Crystal; Case; Functional; Remark; Result
clean, dimerized Si0.5Ge0.5(100) with p(2x2) dimer buckling; "Si atom (in Cl5Si2; bonded to 3 Cl and Si) of reacted Si2Cl6 (split into Cl5Si2 (on Ge) and Cl (on Si)), coverage 0.82 per nm²"; r²SCAN on r²SCAN+rVV10 geometries; "one random arrangement of the alloy; other products may be lower"; "Bader charge of Si (ground state) 1.99 e; Bader charge of Si (with the core hole, counting its charge) 1.31 e; adsorbate's gain of Bader electrons with the core hole (which overstates the charge transfer) 0.38"
4H-SiC (11-20), clean; "Si atom (in C2H6ClSi; bonded to 2 C and Cl, and to C of the surface) of reacted SiMe3Cl (split into C2H6ClSi (on C and Si) and CH3 (on Si)), coverage 0.93 per nm²"; r²SCAN on r²SCAN+rVV10 geometries; other products may be lower; "Bader charge of Si (ground state) 2.74 e; Bader charge of Si (with the core hole, counting its charge) 1.68 e; adsorbate's gain of Bader electrons with the core hole (which overstates the charge transfer) 0.76"
TiN(111), with a full layer of NH in the places of the next N; "Si atom (in ClH2Si; bonded to 2 H and Cl, and to N of the surface) of the adsorbed product of the step N-H* + SiH2Cl2 → N-SiH2Cl* + HCl, coverage 1.08 per nm²"; r²SCAN on r²SCAN+rVV10 geometries; "an idealized termination; the product may have lower forms"; "Bader charge of Si (ground state) 2.79 e; Bader charge of Si (with the core hole, counting its charge) 2.13 e; adsorbate's gain of Bader electrons with the core hole (which overstates the charge transfer) 0.70"
monoclinic HfO2(010) sandwiched between TiN(001) electrodes; "added Si atom (bonded to 4 O at 1.61 to 1.68 Å; 3.1 Å into the monoclinic HfO2(010) from the electrode's outer plane) at Si on Hf's site (3.1 Å into the monoclinic HfO2(010) from the electrode's outer plane) in a stack"; r²SCAN; "one small model of the interface; the stack has a lower, rebuilt form; includes a wider rearrangement of the stack"; "Bader charge of Si (ground state) 3.32 e; gain of electrons on the atom with a core hole (in the bands within about 1 eV of the Fermi level) 0.02"
single interstitial Si atom in a-Hf41Si11N48; relaxed from the largest voids, mean over sites; r²SCAN; a learned potential made the glass; "Bader charge of Si (at rest) 0.19 e; Bader volume of Si (at rest) 18.1 Å³; magnetic moment of Si (at rest) 0 μB; distance from Si to its nearest atom (at rest) 1.84 Å"
clean (100) facet of the cubic polymorph of TaN (distorted structure); Si atom (bonded to H and 3 C) of intact adsorbed SiHMe3, coverage 0.65 per nm²; r²SCAN on r²SCAN+rVV10 geometries; "the thin slab distorts; the surface is metastable, as it has a lower form; at best metastable, as a reacted form is lower"; Bader charge of Si (ground state) 2.76 e
AlN(0001), with three F for every four top Al atoms; Si atom (bonded to 3 C and N) of intact adsorbed SiMe3(NMe2), coverage 1.00 per nm²; r²SCAN on r²SCAN+rVV10 geometries; "the slab has an unscreened polarization field; a bond of the surface opens"; "Bader charge of Si (ground state) 2.80 e; Bader charge of Si (with the core hole, counting its charge) 1.94 e; adsorbate's gain of Bader electrons with the core hole (which overstates the charge transfer) 0.14"
bare β-Si3N4(0001); "surface Si atom (bonded to 3 N, and to Cl of the adsorbate; 0.3 Å below the adsorbate-free surface's top heavy atom; Si-N 1.70 to 1.76 Å, Si-adsorbate Cl 2.08 Å) beside intact adsorbed TaCl5, coverage 0.67 per nm²"; r²SCAN on r²SCAN+rVV10 geometries; "the surface is metastable, as it has a lower form; partly dissociated, with a bond stretched by over 18%"; "Bader charge of Si (ground state) 3.03 e; Bader charge of Si (with the core hole, counting its charge) 2.83 e"